{"formula": "gas-phase dissociative electron attachment e⁻ + AsH2(OSiMe3) → AsH(OSiMe3) + H⁻", "xc": "r2SCAN-D4//ωB97X-D3(BJ)", "remark": "not checked against measurements", "0 K thermochemical threshold energy [eV]": 2.16}